DFT-HSE06 gives InCmO3 (R3c) a mean altermagnetic spin-splitting energy calculated with the HSE06 hybrid functional of 0.028 eV.

r²SCAN+U+rVV10 gives FeTiSnO6 (P42nm) a theoretical electronic band gap of 0.16 eV.